Computed values

When SiSe2 (phase not stated) is measured, the band gap is 2.4 eV. When orthorhombic SiSe₂ in No. 72 is calculated with HSEsol, the calculated band gap is 2.84 eV.